Q: What does RPBE//rev-vdW-DF2 give for the reaction Si2Cl6* → 2 SiCl3* on Si-terminated CoSi2(111) precovered with 2.7 Me-amd per nm² (1.49 nm² cell, Me-amd: N,N'-dimethylacetamidinate) (remark: the layer has a lower arrangement that the search missed; the barrier may be too low, as DFT didn't follow the whole path)?
A: The energy of the transition state relative to the gas-phase reactant is 1.69 eV.

Task: estimate the HSE06 on r²SCAN geometries result for a Ga atom (bonded to 4 O; 3.80 Å from the defect) at interstitial H (charge +1; as a hydroxyl; nearest metals Ga at 2.4 Å, In at 2.8 Å, Ga at 2.8 Å, In at 3.0 Å and Ga at 3.1 Å) in amorphous In-Ga mixed oxide with a molar In-to-Ga ratio of 1:2 (remark: such values missed their lab check; a learned potential made the glass).
Answer: quadrupole coupling C_Q of ⁷¹Ga 23.0 MHz